First-principles data

compound  system  method  remark  pre-reaction adsorption energy, negative when bound [eV]  ΔE_rxn from the separated reactants to the product [eV]
hydrogen-terminated Si(001)-2×1 surface with SB steps in the non-rebonded configuration  reaction SiHCl(g) + H* → SiH2Cl* (insertion in a surface bond) at a surface Si atom at a step's edge, cell cross-section 4.73 nm² parallel to the surface  r²SCAN+rVV10  not checked against measurements  -0.82  -2.41